{"compound": "initially bare W(110), after adsorbing 28.3 F per nm²", "system": "0.85 nm² cell", "method": "RPBE//r²SCAN+rVV10", "remark": "a rebuilt layer, which a real surface needn't reach; r2SCAN+rVV10 missed its lab check on level shifts", "WF [eV]": 5.28, "work function change relative to the unmodified surface [eV]": 0.63}
{"compound": "bare anatase TiO₂(101)", "system": "etch step *TiF2 + HF(g) → *TiF2-F + H (on 1 O) (HF splitting its H-F bond; once the site has reacted with 2 HF), A = 1.16 nm² per surface cell", "method": "transition-state theory on RPBE//r²SCAN+rVV10", "remark": "not checked against measurements; a lower path may exist", "log10 of the reaction rate per free site (s⁻¹) from the gas at 1 Torr and 25 °C": -1.9, "log10 of the reaction rate per free site (s⁻¹) from the gas at 1 Torr and 250 °C": 0.0, "log10 of the reaction rate per free site (s⁻¹) from the gas at 1 Torr and 600 °C": 1.0, "log10 of the unimolecular rate constant in s⁻¹ at 25 °C, adsorbed state to transition state": 5.4, "log10 of the unimolecular rate constant in s⁻¹ at 250 °C, adsorbed state to transition state": 8.4}
{"compound": "amorphous SiO2 with 4.1 OH per nm²", "system": "reaction [C2H3O2]* + Hf(MeCp)2Me(OMe) → Me* + [C2H3O2]Hf(MeCp)2(OMe) (Hf(MeCp)2Me(OMe) = methoxo(methyl)bis(methylcyclopentadienyl)hafnium) at a full inhibitor layer of acetic acid (bound by AcOH + OH* → C2H3O2* + H2O; 3.4 per nm²), less one molecule per cell,, 1.45 nm² cell, gas at 10 Pa", "method": "transition-state theory on HSE06-D3(BJ)//r²SCAN+rVV10", "remark": "not checked against measurements; an unconfirmed saddle; one patch of a glass that a learned potential made; the separated products may be too high; the slab has a lower form; with estimated vibrations", "log10 of the site-normalized net reaction rate in s⁻¹ at 150 °C, with competing channels neglected": -15.8, "log10 of the site-normalized net reaction rate in s⁻¹ at 250 °C, with competing channels neglected": -13.2, "log10 of the site-normalized net reaction rate in s⁻¹ at 350 °C, with competing channels neglected": -11.4}
{"compound": "bare CoSi2(111), ending in a Si-Co-Si trilayer", "system": "Ta atom (bonded to 5 Cl, and to Co and 3 Si of the surface) of intact adsorbed TaCl5, coverage 0.91 per nm²", "method": "PBEsol ΔSCF on r²SCAN+rVV10 geometries", "remark": "its lab check passed, but had no case like this; its calibration, in a metal, may not carry over; at best metastable, as a reacted form is lower; less sure for a transition metal in a compound", "Ta 4f7/2 BE (vs. EF, one-point calibration to experiment) [eV]": 24.41}
{"compound": "monoclinic (P21/c) Hf0.5Zr0.5O2 with uncompensated vacancies on 3.12% of the O sites", "system": "clamped to the polar phase's (111) plane at 0% biaxial strain, in its own lowest orientation, one quasi-random Hf16Zr16O62 cell", "method": "r²SCAN+rVV10", "remark": "the monoclinic phase is strongly distorted", "Hf effective coordination number": 6.3, "mean bond distance of Hf to its bonded neighbours [Å]": 2.119, "Zr effective coordination number": 5.9, "mean bond distance of Zr to its bonded neighbours [Å]": 2.129, "O effective coordination number": 3.2, "mean bond distance of O to its bonded neighbours [Å]": 2.127}
{"compound": "aqueous-phase [Cu(C₂H₇NO)(H₂O)₂]+", "system": "T-shaped, singlet, ligand bound by 1 amine N, protonated at alcohol O; ligand, in any protonation state: ethanolamine", "method": "B3LYP-D4/C-PCM with no outer waters", "oxygen–hydrogen bond length for the most positive hydrogen [Å]": 0.971, "ZPVE [kJ/mol]": 393.0, "coordination number of Cu": 3}
{"compound": "decomposition of surface-bound CH₂C(C)C(CH₃)CO to surface-bound CHC(C)C(CH₃)CO and hydrogen adatom on Ru(101̄5)", "method": "optB88-vdW//rev-vdW-DF2", "remark": "not checked against measurements", "reaction energy for separately adsorbed reactants and products [eV]": 0.16}
{"compound": "α-phase Al₂O₃(0001) surface after hydroxylation, with an areal density of bridging OH of 15.3 nm⁻²", "system": "reaction O-H* + O-WCl4* → (O)2WCl3* + HCl (later ligand exchange; following O-H* + WCl5 → O-WCl4* + HCl; the grafted W is bonded to one O of the surface), lateral cell area of 1.37 nm²", "method": "r²SCAN+rVV10", "remark": "not checked against measurements", "ΔE_rxn (separated products) [eV]": 0.54, "ΔE_rxn (separated products, best site found) [eV]": 0.38, "ΔEr to the adsorbed product state, prior to desorption [eV]": 0.09, "desorption energy E_des (gaseous product) [eV]": 0.46}
{"compound": "wurtzite AlN", "space_group": "P63mc", "system": "vacancy of N next to interstitial H, charge +2", "method": "r2SCAN meta-GGA", "remark": "such values missed their lab check, which had only other elements; the H fills the vacancy", "mean initial-state Al 2p binding energy shift of 3 atoms at 2.0 Å from the defect centre, relative to the pristine crystal [eV]": 1.69, "initial-state ΔBE(Al 2p) vs. defect-free crystal (single atom at r = 2.6 Å from defect center) [eV]": 1.49, "initial-state ΔBE(Al 2p) vs. defect-free crystal (single atom at r = 3.0 Å from defect center) [eV]": 0.91}
{"compound": "amorphous InGaZnO4 of low density (5.53 g/cm³)", "system": "In atom (with a share of the trapped electrons; neighbours O at 2.04, 2.10, 2.29 and 2.37 Å; nearest metal Ga at 2.59 Å; 1.54 Å from the defect) at an O vacancy (charge 0; the missing O was bonded to 3 In and 1 Ga; nearest metals In at 1.5 Å, Ga at 1.8 Å, In at 2.6 Å, In at 2.7 Å and Ga at 3.2 Å)", "method": "LAK ΔSCF on r²SCAN geometries", "remark": "not checked against measurements; a learned potential made the glass; includes a lasting rearrangement of the glass", "EB(In 3d) − ⟨EB(In 3d, defect-free film)⟩ [eV]": 0.00}
{"compound": "ion-pair production in the gas phase (e + WOBr → WO⁺ + Br⁻ + e)", "method": "CCSD(T)//ωB97X-D3(BJ)", "remark": "not checked against measurements; some of this molecule's thresholds have a large triples correction", "thermochemical reaction threshold ΔE(0 K) [eV]": 8.42}
{"compound": "gaseous Al(O)Me", "system": "name: methyloxoaluminium", "method": "PBE0-D3(BJ)//ωB97X-D3(BJ)", "remark": "not checked against measurements", "IP_vert [eV]": 9.38, "adiabatic ionisation energy [eV]": 9.11, "VEA [eV]": 0.37, "adiabatic electron affinity (AEA) [eV]": 0.92, "first VDE of the corresponding monoanion [eV]": 1.56}
{"compound": "He + Ni system (two neutral atoms in free space)", "system": "lowest-energy state found, separate α and β spatial orbitals", "method": "scalar-relativistic r²SCAN", "expectation value of S² at a separation of 0.05 Å": 0.00, "expectation value of S² at a separation of 0.07 Å": 0.00, "expectation value of S² at a separation of 0.1 Å": 0.00, "expectation value of S² at a separation of 0.125 Å": 0.00, "expectation value of S² at a separation of 0.15 Å": 0.00, "expectation value of S² at a separation of 0.2 Å": 0.00}
{"compound": "cobalt aluminide", "space_group": "Pm3̄m", "system": "Sᵢ diffusion", "method": "r²SCAN+rVV10 on rescaled r²SCAN geometries", "remark": "not checked against measurements; run without spin, though r2SCAN would give the crystal moments; the small cell strains the interstitial, raising its energy; the small cell strains the saddle, raising its energy", "activation barrier for 3D migration neglecting zero-point vibrational energy [eV]": 0.58, "energy barrier to diffusion in 3D with zero-point vibrational energy from r2SCAN [eV]": 0.56}
{"compound": "hydrogen-passivated Si₀.₅Ge₀.₅(100)-2×1 surface (one H on each dimer atom)", "system": "C atom (bonded to 2 N, and to Si of the surface) of intact adsorbed 1,3-dimethylimidazol-2-ylidene, surface concentration Γ = 0.82 nm⁻²", "method": "r²SCAN ΔSCF on r²SCAN+rVV10 geometries", "remark": "one random arrangement of the alloy; at best metastable, as a reacted form is lower; a bond of the surface opens; less sure, as electrons probably drifted into a level that the hole pulls down", "binding energy Eb of the carbon 1s level with respect to the vacuum level of the surface without adsorbates (calibrated to one measured line) [eV]": 291.80}
{"compound": "amorphous mixed oxide of indium, gallium and zinc in the atomic proportions 1:3:6", "system": "84 O atoms, pristine structure from quench run 3", "method": "r2SCAN meta-GGA", "remark": "such values missed their lab check; a learned potential made the glass", "mean absolute ¹⁷O quadrupolar coupling constant C_Q over all sites [MHz]": 3.78, "mean absolute value of C_Q (e²qQ/h) for ¹⁷O at the 42 sites bound to 3 metal centres [MHz]": 4.85, "mean absolute value of C_Q (e²qQ/h) for ¹⁷O at the 42 sites bound to 4 metal centres [MHz]": 2.72}
{"compound": "reaction Ir(Me-amd)* → Ir* + Me-amd* on Ir(111)", "system": "Me-amd: N,N'-dimethylacetamidinate", "method": "RPBE//rev-vdW-DF2", "activation energy from the adsorbed reactant [eV]": 1.25}
{"compound": "amorphous mixed oxide of indium, gallium and zinc in the atomic proportions 4:1:1", "system": "O atom (bonded to 4 In; 2.42 Å from the defect) at an O vacancy holding one H (charge +1; as H on metal; the missing O was bonded to 4 In; nearest metals In at 2.0 Å, In at 2.3 Å, In at 2.6 Å, In at 2.6 Å and In at 3.5 Å)", "method": "HSE06 on r²SCAN geometries", "remark": "such values missed their lab check; a learned potential made the glass", "C_Q (e²qQ/h) of ¹⁷O [MHz]": -1.61}
{"compound": "aqueous [Ta(C₃H₇NO₂)(OH)₅] complex", "system": "octahedral, singlet, ligand bound by 1 carboxyl O, protonated at amine N; ligand, in any protonation state: β-alaninate", "method": "ωB97M-V/SMD//B3LYP-D4 with 12 explicit outer waters", "net intrinsic atomic orbital charge of the outer-sphere water molecules [e]": -0.10}
{"compound": "gaseous AlMe(OH2)", "system": "name: aqua(methyl)aluminium", "method": "r²SCAN-D4//ωB97X-D3(BJ)", "remark": "not checked against measurements", "IP_vert [eV]": 6.64, "adiabatic ionisation energy [eV]": 6.30}
{"compound": "sodium thallide", "space_group": "P6₃/mmc", "system": "r2SCAN-relaxed structure", "method": "DFT (PBEsol)", "(ρ₀λ)_a, constant mean free path [×10⁻¹⁶ Ω m²]": 27.5, "resistivity–mean free path product for transport along c, constant-λ approximation [×10⁻¹⁶ Ω m²]": 200, "ρλ product (constant mean free path, from the direction-averaged conductivity) [×10⁻¹⁶ Ω m²]": 38.5}
{"compound": "Y₂Rh₃Ge (yttrium rhodium germanide)", "space_group": "R3̄m", "system": "J ⟂ [112̄0] within the (0001) surface plane, single crystal, Fuchs-Sondheimer-type diffuse surfaces with p = 0", "method": "r²SCAN + a Boltzmann size-effect model", "remark": "not checked against measurements; its bulk resistivity comes from a calculation that missed its lab check", "film resistivity ρ at t = 5 nm, T = 295 K [μΩ·cm]": 64.2, "film resistivity ρ at t = 10 nm, T = 295 K [μΩ·cm]": 51.7, "film resistivity ρ at t = 20 nm, T = 295 K [μΩ·cm]": 45.3}
{"compound": "a free-standing (110) film of 4 cation layers cut from polar orthorhombic (Pca21) HfO2", "system": "polar axis c, bare", "method": "one-shot HSE06 on r²SCAN+rVV10 orbitals and geometries", "remark": "not checked against measurements; the k-mesh can miss a band edge", "E_vac − E_VBM averaged over both surfaces [eV]": 6.78, "electron affinity referenced to the mean vacuum level of the two surfaces [eV]": 1.51, "calculated VBM–CBM gap (counting any surface states) [eV]": 5.27}
{"compound": "CaNiH₃ (calcium nickel hydride)", "space_group": "Pm3̄m", "system": "r2SCAN-relaxed structure", "method": "PBEsol + Boltzmann transport with a constant mean free path", "remark": "not checked against measurements", "transverse ordinary magnetoresistance Δρ/ρ0 (three-axis mean, B × mean free path = 100 T·nm) [%]": 0.38, "transverse ordinary magnetoresistance Δρ/ρ0 (three-axis mean, B × mean free path = 1000 T·nm) [%]": 14, "orbital contribution to the longitudinal magnetoresistance at Bλ = 100 T nm, averaged over x, y and z [%]": 0.056, "orbital contribution to the longitudinal magnetoresistance at Bλ = 1000 T nm, averaged over x, y and z [%]": 0.80}